Compound & System & Functional & Remark & Cu vacancy migration energy along [$\bar{1}$01] [eV] & Cu vacancy migration energy along [1$\bar{2}$1] [eV] & Migration energy of the Cu self-interstitial atom (SIA) in the [$\bar{1}$01] direction [eV] & Migration energy of the Cu self-interstitial atom (SIA) in the [1$\bar{2}$1] direction [eV] \\
\hline
Cu self-diffusion along the coincidence interface of Cu(111) with Ti-terminated TiN(111) & matched at 4:3 surface cells, rotated by 30°, TiN strained by -2.4% and -2.4% & r2SCAN & this method missed its lab check; an idealized interface & 0.40 & 0.40 & 0.05 & 0.05 \\